Calculated properties

binary-encounter-Bethe (BEB) theory on Hartree-Fock orbitals with an ωB97M-V threshold gives gaseous MnO2F (name: fluorodioxomanganese) (remark: not checked against measurements; its ionization threshold is unsure; Hartree-Fock's electronic state differs from DFT's, so it's rougher; a ground state's spin is unsure) an electron-impact ionization rate coefficient (Maxwellian electrons, kT = 2 eV) of 2e-17 m³/s.

PBEsol ΔSCF on r2SCAN+rVV10 geometries gives a surface Zr atom (bonded to 6 O and H, and to C of the adsorbate; 1.3 Å below the adsorbate-free surface's top heavy atom) beside intact adsorbed ZnEt2 on hydroxylated monoclinic ZrO2(-111), with 4.5 bridging OH per nm² (coverage 0.75 per nm²) (remark: its lab check passed, but had no case like this; a bond of the surface opens; less sure for a transition metal in a compound) a core-level Zr 3d5/2 binding-energy shift (relative to the substrate's own line) of 0.15 eV.

rev-vdW-DF2 predicts that adsorbed Cl on CO-precovered (5.7 nm⁻²) Ni-terminated δ-Ni2Si(100) (cell axes ordered b < a < c) (slab cell with a surface area of 1.05 nm²) has a shortest bond from adsorbate Cl to surface Si of 2.27 Å and a shortest bond from adsorbate Cl to surface Ni of 2.32 Å.

r2SCAN gives an O atom (bonded to 1 Ga and 2 Zn; 3.55 Å from the defect) at an O vacancy (charge +2; the missing O was bonded to 2 Ga and 1 Zn; nearest metals Ga at 2.0 Å, Ga at 2.1 Å, Zn at 2.5 Å, Ga at 3.3 Å and Ga at 3.4 Å) in Ga-Zn-O in the amorphous phase (Ga:Zn at. ratio 1:1) (remark: not checked against measurements; a learned potential made the glass; without the cell's charged background, about 0.2 eV higher per unit of positive charge; with the core hole its sign may differ) an initial-state O 1s binding-energy shift (relative to its element's mean in the defect-free film) of -0.23 eV and an initial-state O 1s binding-energy shift (relative to the same atom without the defect) of -0.10 eV.

r2SCAN gives a zirconium–oxygen divacancy (V_Zr–V_O) in ordered Hf0.5Zr0.5O2 (space group Pc) (O position, neighbour shell 1 Hf + 2 Zr averaging 2.11 Å, spin moment 1 μB at q = +1, 0 μB at q = 0, metastable at q = +1) (remark: from an extrapolated curve; such barriers missed their lab check, and real ones can be far lower) a Marcus capture barrier (electron capture at charge +1) of 2.44 eV.

HSE06 predicts that interstitial O near the a-HfO2/a-InGaZn4O7 interface (0.1 Å into a-InGaZn4O7 from interface 2, q = +2: 2 O neighbours, q = -2: 1 Ga + 1 Hf + 1 Zn neighbours) (remark: one site in one model; a metastable level; not converged with the cell's size; this method missed its lab check) has a transition level above valence band of amorphous InGaZn4O7 (-1/-2) of 1.20 eV, a transition level below conduction band of amorphous InGaZn4O7 (-1/-2) of 1.27 eV, a transition level above valence band of amorphous HfO2 (-1/-2) of 1.22 eV and a transition level below conduction band of amorphous HfO2 (-1/-2) of 4.34 eV.

HISS gives an N vacancy with extra Cl near the Si3N4/SiO2 interface (1.1 Å into the a-SiO2 from interface 1) (remark: one site in one model; shallow levels aren't counted) a stable charge with the Fermi level at the CBM of amorphous Si3N4 of 0.00 e.

harmonic transition-state theory on RPBE//rev-vdW-DF2 predicts that the reaction Si3H8* → SiH3SiH2* + SiH3* on Si-terminated NbSi2(10-12) precovered with 3.9 N(CH3)2 per nm² (1.53 nm² cell) (remark: an adsorbed state may be short-lived; it may split as it lands; the surface itself rearranges; the layer rearranges into a higher form than its reference, and a lower one may exist; only an estimate, as no saddle converged; the reactant is unbound in this method, so this means little) has a log10 of the forward rate constant in s⁻¹ (200 °C) of -11.2, a log10 of the forward rate constant in s⁻¹ (300 °C) of -7.8 and a log10 of the forward rate constant in s⁻¹ (400 °C) of -5.4.

HSE06 on r2SCAN geometries gives a Zn atom (with a share of the trapped electrons; neighbours O at 1.98, 2.04 and 2.14 Å; nearest metal Ga at 2.43 Å; 1.54 Å from the defect) at an O vacancy holding one H (charge -1; as H on metal; the missing O was bonded to 1 Ga and 2 Zn; nearest metals Zn at 1.5 Å, Ga at 1.6 Å, Zn at 1.9 Å, Ga at 3.2 Å and Zn at 3.2 Å) in Ga-Zn-O in the amorphous phase (Ga:Zn at. ratio 1:2) (remark: such values missed their lab check; a learned potential made the glass; metals trap two of the electrons, and in HSE06 such forms are almost never as stable as charge +1) a quadrupole coupling C_Q of ⁶⁷Zn of 25.6 MHz and a field-gradient asymmetry η of 0.39.

optB86b-vdW on r2SCAN geometries gives Zr replacing Au in AuAl2 (purple gold) (space group Fm-3m) (chemical-potential range limited by precipitation of the pure elements or by vacancies forming spontaneously, without other compounds as competing phases) (remark: not checked against measurements) a solution energy (Au-rich, Zr from bulk Zr) of 3.31 eV and a solution energy (Al-rich, Zr from bulk Zr) of 1.99 eV.

rev-vdW-DF2 predicts that an ordered monolayer of the sulfonic acid C18H38O3S (R-SO3H → RSO3* + H*, R = octadecyl, H* on a surface anion) on bare MgO(100) (4.55 molecules per nm², 2 per cell) (remark: not checked against measurements) has a reaction energy per molecule (from the uncoated surface and the gas, negative if favourable) of -3.44 eV and a reaction energy per area (from the uncoated surface and the gas, negative if favourable) of -15.6 eV/nm².

r2SCAN predicts that an O atom (bonded to 1 In and 2 Ga at 1.81 to 2.20 Å) in amorphous multicomponent oxide with In, Ga and Zn cations in a mole ratio of 1:4:1 (sample 4, generated by quenching, no defect introduced) (remark: such values missed their lab check; a learned potential made the glass; the sign means little, as η is near 1) has a quadrupole coupling C_Q of ¹⁷O of -4.79 MHz and a field-gradient asymmetry η of 0.97.

r2SCAN+rVV10 gives La replacing Mo in 2H-molybdenum(IV) telluride (remark: this charge state isn't settled) a Bader charge of the La atom (defect charge 0) of 1.41 e and a Bader charge of the La atom (defect charge -1) of 1.39 e.

r2SCAN+rVV10 predicts that Pca2₁ Hf0.5Zr0.5O2 with 6.25% Ba on cation sites, compensated by vacancies on 3.12% of O sites (film orientation (001), -2% biaxial strain, single quasi-random Hf15Zr15Ba2O62 supercell, lowest unconstrained path located for switching 32 formula units) has a volume per cation site (at the transition state) of 33.22 Å³ and a calculated band gap (at the transition state) of 4.32 eV.

DD-PBE0 on HSE06 geometries gives Mn on Ga's site next to P on N's site in wurtzite GaN (space group P63mc) (charge +2, spin 1, about C3v symmetry, nucleus: N with 1 Mn at 1.80 Å and 3 Ga at 2.02 to 2.04 Å, 1.8 Å from the atom with the most spin, mean of 3 alike) an isotropic ¹⁴N hyperfine coupling a of -3.15 MHz, an axial ¹⁴N hyperfine coupling b (A∥ = a + 2b) of -2.07 MHz, a quadrupole coupling eQVzz/h of ¹⁴N of 0.66 MHz and a net spin on the atom (in its Voronoi cell) of -0.054 electrons.

HSE06 gives the Li–Fe complex (Li_i–Fe_Ga) in monoclinic gallia (charge +1, spin 5/2, on the Ga site with 6 O at a mean 2.00 Å, about C1 symmetry, nucleus: O with 3 Ga at 1.86 to 2.11 Å and 1 Fe at 2.05 Å, 2.05 Å from the atom with the most spin) an isotropic ¹⁷O hyperfine coupling a of -10.1 MHz, an axial ¹⁷O hyperfine coupling b (A∥ = a + 2b) of -2.89 MHz, a quadrupole coupling eQVzz/h of ¹⁷O of -2.67 MHz, a field-gradient asymmetry η of 0.28, a net spin on the atom (in its Voronoi cell) of 0.089 electrons and a net s spin on the atom (in its PAW sphere) of 0.006 electrons.

RPBE predicts that a single Fe adatom on clean TiC(100) (remark: the same calculation in r2SCAN+rVV10 missed its lab check on barriers) has a hopping diffusion barrier in the easiest direction of 0.250 eV.

PBEsol gives wurtzite GaN with Li on 8.33% of the cation sites and Ta on 8.33% of the cation sites (stress-free, one quasi-random Ga40Li4Ta4N48 cell, uniform polarization reversal through the layered hexagonal structure) (remark: not checked against measurements) a switching barrier of 254.3 meV per formula unit, an energy of the reversed state relative to the start, with the dopants left in place of -5.4 meV per formula unit and a spontaneous polarization (half the charge switched along c) of 122.2 μC/cm².

HSE06 gives a germanium vacancy (V_Ge) in the vicinity of the Ge(001)-HfO2 interface (interface 1 (upper (001) face of Ge, against HfO2), 3.2 Å into the Ge, site coordinated by 4 Ge, EF at VBM of Ge, Ge reference) (remark: one site in one model; includes a wider rearrangement of the stack; an unsure charge correction; not checked against measurements) a formation energy (charge +4) of 0.01 eV, a formation energy (charge +3) of -0.14 eV, a formation energy (charge +2) of -0.16 eV and a formation energy (charge +1) of 0.40 eV.

HSE06 predicts that interstitial H in amorphous In2O3 (in cells of 150 atoms) (remark: a learned potential made the glass; probably too shallow; leaves out levels buried in the valence band) has a standard deviation over sites of the filled Kohn-Sham level of H (charge -1) of 0.19 eV.

DD-PBE0 on r2SCAN geometries predicts that Ir_i in amorphous Ga2O3 (average of the lowest-energy sites of the cells) (remark: not checked against measurements; a learned potential made the glass; charge or spin leaves the guest in some cells; an electronic state is unsure; this method may prefer other sites) has a transition level above valence band (+1/-1) of 4.33 eV.

transition-state theory on PBEsol with r2SCAN+rVV10's prefactor gives an yttrium adatom on aluminum (100) (remark: the same calculation in r2SCAN+rVV10 missed its lab check on barriers) a rate per path of hopping in the easiest direction (25 °C) of 92000 s⁻¹, a rate per path of hopping in the easiest direction (100 °C) of 2.9e+06 s⁻¹, a rate per path of hopping in the easiest direction (250 °C) of 1.4e+08 s⁻¹ and a rate per path of hopping in the easiest direction (400 °C) of 1.3e+09 s⁻¹.

ωB97X-D3(BJ) gives the insertion reaction Ta(CH3)3Cl2 + SiHCl → Ta(SiHCl2)(CH3)3Cl in the gas phase a Ta-Cl distance (reacting bond in the first reactant) of 2.33 Å, a Ta-Cl Mayer bond order (reacting bond in the first reactant) of 1.11 and a Hirshfeld charge on the Ta in the first reactant of 0.68 e.

r2SCAN predicts that SiO2 (silicon dioxide) (space group P41212) (low cristobalite, (011)[100] shear, all other stress components relaxed) has a strain energy (at 42% shear strain) of 270.6 meV/atom, a strain energy (at 45.5% shear strain) of 320.8 meV/atom and a strain energy (at 47.2% shear strain) of 348.2 meV/atom.